Be on Ga's site next to Fe on Ga's site in β-Ga2O3 (C2/m) (in its lowest form at each charge) was studied in HSE06 (remark: not checked against measurements), where its relaxation volume of the defect with charge -1, electron chemical potential at the VBM equals -5.5 Å³ and its relaxation volume ΔV_rel of the -1 charge state, Fermi energy at the conduction band edge equals -12.9 Å³.
Within r2SCAN, Hf(Al)-Hf(Al) in theta-Al₂O₃ (most favourable atomic arrangement for each defect charge) (remark: the pair may not be bound; not checked against measurements) is found to have a relaxation volume of the defect with charge +2, electron chemical potential at the VBM of 21.5 Å³, a relaxation volume ΔV_rel of the +2 charge state, Fermi energy at the conduction band edge of 35.8 Å³, a sensitivity of the defect formation energy to biaxial tensile strain in the (001) plane, charge state +2, electron chemical potential at the VBM of -440 meV/% and a slope of defect formation energy vs. tensile strain, uniaxial stress along [100], charge +2, Fermi level at the valence band edge of -91 meV/%.
Within r2SCAN, La(Hf)-F(O) in HfSiO₄ (I4₁/amd) (most favourable atomic arrangement for each defect charge) (remark: not checked against measurements) is found to have an Ω_rel at q = 0 of 17.5 Å³, a slope of the defect formation energy versus biaxial strain in the (001) plane (tensile positive) for charge state 0 of -326 meV/%, a strain sensitivity of the defect formation energy under [100] uniaxial tensile stress, signed minimum over orientations (q = 0) of -168 meV/% and a strain derivative of the defect formation energy for uniaxial stress along [100] (tensile strain positive), charge state 0, maximum over defect orientations of -142 meV/%.
Mg(Zr)-C(O) in m-ZrO₂ (most favourable atomic arrangement for each defect charge) was studied in HSE06 (remark: not checked against measurements), where its relaxation volume of the defect with charge +2, electron chemical potential at the VBM equals 1.3 Å³, its relaxation volume ΔV_rel of the +2 charge state, Fermi energy at the conduction band edge equals 0.1 Å³, its sensitivity of the defect formation energy to biaxial tensile strain in the (001) plane, charge state +2, electron chemical potential at the VBM equals -6 meV/% and its slope of defect formation energy vs. tensile strain, uniaxial stress along [100], charge +2, Fermi level at the valence band edge equals 5 meV/%.
Within PBEsol, Heᵢ in WC-type TaN (in the energetically most favorable arrangement on its migration route) (remark: not checked against measurements) is found to have a trace of the relaxation volume tensor of 4.5 Å³.
Na(Zn)-Ag(Zn) in zincite (ZnO) (most favourable atomic arrangement for each defect charge) was studied in HSE06 (remark: the pair may not be bound; not checked against measurements), where its relaxation volume of the defect with charge -2, electron chemical potential at the VBM equals 12.7 Å³, its relaxation volume ΔV_rel of the -2 charge state, Fermi energy at the conduction band edge equals 7.5 Å³, its sensitivity of the defect formation energy to biaxial tensile strain in the (001) plane, charge state -2, electron chemical potential at the VBM equals -131 meV/% and its slope of defect formation energy vs. tensile strain, uniaxial stress along [100], charge -2, Fermi level at the valence band edge equals -37 meV/%.
Within r2SCAN, Nᵢ-S(N) in wurtzite GaN (most favourable atomic arrangement for each defect charge) (remark: the pair may not be bound; not checked against measurements) is found to have a relaxation volume of the defect with charge +1, electron chemical potential at the VBM of 21.2 Å³, a relaxation volume ΔV_rel of the +1 charge state, Fermi energy at the conduction band edge of 26.9 Å³, a sensitivity of the defect formation energy to biaxial tensile strain in the (001) plane, charge state +1, electron chemical potential at the VBM of -435 meV/%, a dE_f/dε for uniaxial stress ∥ [100] (ε > 0 in tension, q = +1, EF = E_VBM, min. over orientations) of -220 meV/% and a max. dE_f/dε over orientations (uniaxial stress ∥ [100], tensile ε > 0, q = +1, EF = E_VBM) of -68 meV/%.
The bound Cl–vacancy pair, with the vacancy on the Ti site, in Ti₂CN (I4₁/amd) (Cl surrounded by 5 Ti, 4 C and 5 N, host C sublattice locally displaced) was studied in r2SCAN (remark: rough, from a coarse k-mesh), where its trace of the relaxation volume tensor equals 9.5 Å³.
S(P) in zinc-blende InP (most favourable atomic arrangement for each defect charge) was studied in HSE06, where its relaxation volume of the defect with charge +1, electron chemical potential at the VBM equals 2.6 Å³, its relaxation volume ΔV_rel of the +1 charge state, Fermi energy at the conduction band edge equals 16.8 Å³, its sensitivity of the defect formation energy to biaxial tensile strain in the (001) plane, charge state +1, electron chemical potential at the VBM equals -11 meV/% and its slope of defect formation energy vs. tensile strain, uniaxial stress along [110], charge +1, Fermi level at the valence band edge equals -5 meV/%.
Within r2SCAN, v(Zr)-Nb(Zr) in B1 ZrN (in the energetically most favorable arrangement on its migration route) (remark: a rival form or path lies close; not checked against measurements) is found to have a trace of the relaxation volume tensor of -5.7 Å³.
Within DD-r2SCAN, v(Si)-C(Si) in 4H-SiC (P6₃mc) (most favourable atomic arrangement for each defect charge) (remark: the spin is unsure; not checked against measurements) is found to have a relaxation volume of the defect with charge -2, electron chemical potential at the VBM of -5.8 Å³, a relaxation volume ΔV_rel of the -2 charge state, Fermi energy at the conduction band edge of -6.8 Å³, a sensitivity of the defect formation energy to biaxial tensile strain in the (001) plane, charge state -2, electron chemical potential at the VBM of 261 meV/%, a dE_f/dε for uniaxial stress ∥ [100] (ε > 0 in tension, q = -2, EF = E_VBM, min. over orientations) of 102 meV/% and a max. dE_f/dε over orientations (uniaxial stress ∥ [100], tensile ε > 0, q = -2, EF = E_VBM) of 109 meV/%.
Within r2SCAN, diffusion of interstitial S in Ti₂N (P4₂/mnm) (S substitutional on a N site by kick-out in the ground state, highest saddle of [001] migration, S coordinated by 8 Ti + 4 N) (remark: rough, from a coarse k-mesh) is found to have a trace of the relaxation volume tensor of 10.9 Å³.
Within RPBE, v(Ta)-Zn(Ta) in bcc Ta (in the energetically most favorable arrangement on its migration route) (remark: a rival form or path lies close; the same calculation in PBEsol missed its lab check) is found to have a trace of the relaxation volume tensor of -11.7 Å³.
Within RPBE, a lattice vacancy adjacent to substitutional vanadium in body-centered cubic W (in the energetically most favorable arrangement on its migration route) (remark: a rival form or path lies close; the same calculation in PBEsol missed its lab check) is found to have a trace of the relaxation volume tensor of -7.8 Å³.
In(Si)-Au(Si) in diamond cubic Si (Fd3̄m) (most favourable atomic arrangement for each defect charge) was studied in r2SCAN, where its relaxation volume of the defect with charge -1, electron chemical potential at the VBM equals 13.9 Å³, its relaxation volume ΔV_rel of the -1 charge state, Fermi energy at the conduction band edge equals 16.7 Å³, its lowest (most negative or least positive) strain derivative of the formation energy among defect orientations, (001) biaxial tension, charge state -1, Fermi level at the valence band maximum equals -145 meV/%, its largest (most positive) strain derivative of the formation energy among defect orientations, (001) biaxial tension, charge state -1, Fermi level at the valence band maximum equals -86 meV/%, its dE_f/dε for uniaxial stress ∥ [110] (ε > 0 in tension, q = -1, EF = E_VBM, min. over orientations) equals -149 meV/% and its max. dE_f/dε over orientations (uniaxial stress ∥ [110], tensile ε > 0, q = -1, EF = E_VBM) equals 12 meV/%.
Cl on Te's site in zinc-blende CdTe (F-43m) (in its lowest form at each charge) was studied in DD-r2SCAN (remark: not checked against measurements), where its relaxation volume of the defect with charge +1, electron chemical potential at the VBM equals -1.6 Å³, its relaxation volume ΔV_rel of the +1 charge state, Fermi energy at the conduction band edge equals 11.8 Å³, its sensitivity of the defect formation energy to biaxial tensile strain in the (001) plane, charge state +1, electron chemical potential at the VBM equals 3 meV/% and its slope of defect formation energy vs. tensile strain, uniaxial stress along [110], charge +1, Fermi level at the valence band edge equals 1 meV/%.
Sn on Ge's site next to a vacancy of Si in zinc-blende SiGe (F-43m) (an ordered alloy, in its lowest form at each charge) was studied in r2SCAN (remark: not checked against measurements), where its relaxation volume of the defect with charge -1, electron chemical potential at the VBM equals -11.4 Å³, its relaxation volume ΔV_rel of the -1 charge state, Fermi energy at the conduction band edge equals -8.6 Å³, its lowest (most negative or least positive) strain derivative of the formation energy among defect orientations, (001) biaxial tension, charge state -1, Fermi level at the valence band maximum equals 46 meV/%, its largest (most positive) strain derivative of the formation energy among defect orientations, (001) biaxial tension, charge state -1, Fermi level at the valence band maximum equals 95 meV/%, its dE_f/dε for uniaxial stress ∥ [110] (ε > 0 in tension, q = -1, EF = E_VBM, min. over orientations) equals -58 meV/% and its max. dE_f/dε over orientations (uniaxial stress ∥ [110], tensile ε > 0, q = -1, EF = E_VBM) equals 104 meV/%.
Within r2SCAN, N on O's site next to Y on Zr's site in ZrSiO4 (I41/amd) (in its lowest form at each charge) (remark: not checked against measurements) is found to have an Ω_rel at q = 0 of 10.7 Å³.
Within r2SCAN, S on N's site next to Si on B's site in BN (F-43m) (in its lowest form at each charge) (remark: the pair may not be bound; not checked against measurements) is found to have a relaxation volume of the defect with charge +1, electron chemical potential at the VBM of 17.2 Å³, a relaxation volume ΔV_rel of the +1 charge state, Fermi energy at the conduction band edge of 17.7 Å³, a sensitivity of the defect formation energy to biaxial tensile strain in the (001) plane, charge state +1, electron chemical potential at the VBM of -660 meV/%, a dE_f/dε for uniaxial stress ∥ [110] (ε > 0 in tension, q = +1, EF = E_VBM, min. over orientations) of -360 meV/% and a max. dE_f/dε over orientations (uniaxial stress ∥ [110], tensile ε > 0, q = +1, EF = E_VBM) of -304 meV/%.
Within DD-r2SCAN, Ge on Si's site next to Hf on Si's site in beta-Si3N4 (P63/m) (in its lowest form at each charge) (remark: the pair may not be bound; not checked against measurements) is found to have an Ω_rel at q = 0 of 15.9 Å³, a slope of the defect formation energy versus biaxial strain in the (001) plane (tensile positive) for charge state 0 of -349 meV/%, a strain sensitivity of the defect formation energy under [100] uniaxial tensile stress, signed minimum over orientations (q = 0) of -156 meV/% and a strain derivative of the defect formation energy for uniaxial stress along [100] (tensile strain positive), charge state 0, maximum over defect orientations of -72 meV/%.
Diffusion of interstitial Br in TiAl₃ (I4/mmm) (highest transition state on the 3D diffusion pathway, Br neighbors Al ×4 and Ti ×2, host Al moved off-lattice, with Br dislodging one Al and taking its place in the equilibrium geometry) was studied in r2SCAN (remark: rough, from a coarse k-mesh), where its trace of the relaxation volume tensor equals 32.6 Å³.
Within r2SCAN, diffusion of interstitial S in MoSi₂ (I4/mmm) (at the highest saddle for in-plane diffusion in (001), S coordinated by 2 Si and 3 Mo, host Si displaced off lattice sites) (remark: rough, from a coarse k-mesh) is found to have a trace of the relaxation volume tensor of 24.5 Å³.
Within r2SCAN, interstitial C next to a vacancy of Li in Al3Li (Pm-3m) (remark: probably only metastable against splitting into two defects) is found to have a relaxation volume in a 216-site supercell of -0.1 Å³, a separation between the defect atom and its nearest Al neighbour of 1.98 Å, a C defect to vacant-site-center distance of 1.99 Å and a Bader charge of the C defect atom of -3.11 e.
N(As)-Cu(Ga) in zinc-blende GaAs (most favourable atomic arrangement for each defect charge) was studied in r2SCAN (remark: the spin is unsure), where its Ω_rel at q = 0 equals -34.0 Å³, its slope of the defect formation energy versus biaxial strain in the (001) plane (tensile positive) for charge state 0 equals 176 meV/%, its strain sensitivity of the defect formation energy under [110] uniaxial tensile stress, signed minimum over orientations (q = 0) equals 58 meV/% and its strain derivative of the defect formation energy for uniaxial stress along [110] (tensile strain positive), charge state 0, maximum over defect orientations equals 115 meV/%.